Computed values

According to r2SCAN on r2SCAN+rVV10 geometries, a surface Hf atom (bonded to 5 O, and to 2 F of the adsorbate; 0.4 Å below the adsorbate-free surface's top heavy atom) beside reacted XeF2 (split into Xe (on Hf) and 2 × F (on Hf)) on clean (-111)-oriented monoclinic HfO2 surface (surface coverage 0.76 nm⁻²) (remark: other products may be lower) has a ground-state Bader charge of Hf of 2.68 e and a Bader atomic charge q(Hf) in the core-hole final state, hole charge counted of 2.84 e.